## CdUO4 in R-3m
HSE06 results
net magnetization: 0.00 μB/atom

## Sc-Mg-Ni compound Sc$_{12}$MgNi$_6$ in #204
r²SCAN results
remark: the magnetic order is undecided
net magnetization: 0.13 μB/atom

## Y-Pd-Al compound Y$_2$Pd$_2$Al in #71
r²SCAN results
net magnetization: 0.00 μB/atom

## K$_2$BeO$_2$ (potassium beryllium oxide) in #14
r²SCAN results
net magnetization: 0.00 μB/atom

## V7Pd in I4/mmm
r²SCAN results
net magnetization: 0.00 μB/atom

## NiTe$_2$O$_5$ in #62
r2SCAN+U results
net magnetization: 0.00 μB/atom

## Ir$_4$Si$_5$ (iridium silicide) in #11
r²SCAN results
net magnetization: 0.00 μB/atom

## ZnAlSbTe in Pmc21
r²SCAN results
net magnetization: 0.00 μB/atom

## Tl$_2$Ag$_2$SnTe$_4$ (thallium silver tin telluride) in #42
r²SCAN results
net magnetization: 0.00 μB/atom

## 1T'-tantalum(IV) telluride
r2SCAN+rVV10 results
net magnetization: 0.00 μB/atom

## ZnCd$_2$Se$_2$S in #36
r²SCAN results
net magnetization: 0.00 μB/atom

## MnAl2Si in P42nm
r²SCAN results
net magnetization: 0.00 μB/atom

## Ag$_2$ICl$_2$ in #71
r²SCAN results
net magnetization: 0.00 μB/atom

## MgPt8 in I4/mmm
r²SCAN results
net magnetization: 0.00 μB/atom

## Th-Cu-Al compound ThCu$_4$Al$_8$ in #139
r²SCAN results
net magnetization: 0.00 μB/atom

## Tb$_2$Al$_3$Ge$_4$ (terbium aluminum germanide) in #64
r²SCAN results
remark: 4f moments left out
net magnetization: 0.00 μB/atom

## Cu2SiO3 in Cmc21
r²SCAN results
net magnetization: 0.00 μB/atom

## ZnBe2Te3 in Cc
r2SCANh results
net magnetization: 0.00 μB/atom

## CsErSe2 in R-3m
r2SCAN+rVV10 results
remark: 4f moments left out
net magnetization: 0.00 μB/atom

## CaLu$_2$O$_4$ (calcium lutetium oxide) in #62
r²SCAN results
net magnetization: 0.00 μB/atom

## CdGa2Se4 in I4/m
r2SCAN+rVV10 results
net magnetization: 0.00 μB/atom

## Ta$_3$Ti$_5$Ba$_3$NaO$_{21}$ in #36
LDA results
net magnetization: 0.00 μB/atom

## cuprous selenocyanate in #160
HSE06 results
net magnetization: 0.00 μB/atom

## CuKCs$_2$F$_6$ double perovskite
r2SCAN+U results
net magnetization: 0.00 μB/atom